According to DFT (PBEsol), a (001)-oriented slab of HfMo2Nb6 (~9 Å thick, indexed on the ordered crystal's axes, outermost Nb replaced by Ta) has a D(E) averaged from about 0.2 eV below to about 0.2 eV above EF of 0.999 states/eV per atom.
According to DFT (PBEsol), MgPd2Sb (space group Fm-3m) has a D(E) averaged from about 0.4 eV below to about 0.4 eV above EF of 0.321 states/eV per atom.
At the DFT (PBEsol) level, tavorite-type FLiNiO4S (remark: doubtful) shows a computed widest gap in the density of states around EF of 2.393 eV.
At the B1WC level, Ga8TeSe5S2 (space group P1) shows a computed widest gap in the density of states around EF of 1.797 eV and a computed energy gap between occupied and unoccupied states of 1.797 eV.
According to DFT (PBEsol), a substitutional Mn impurity at the Ti site in beta-AuTi3 (space group Pm-3n, no. 223) (substitution level 1/24) has a substitution energy E_sub of 0.33 eV.
At the HSEsol level, Ir3Mn (space group P6_3/mmc, no. 194) (remark: not the ground state) shows a total magnetic moment per atom of 0.69 Bohr magnetons per atom.
At the DFT (PBEsol) level, the (101) surface of SrRuPF (space group P4/nmm) (14.5 Å film) shows an electron work function of 3.99 eV.
At the r2SCAN meta-GGA level, a (11-20)-oriented surface of Cd2HgO3 (space group R-3m, no. 166) (6.8 Å thin film) shows an E_vac − E_VBM of 5.29 eV.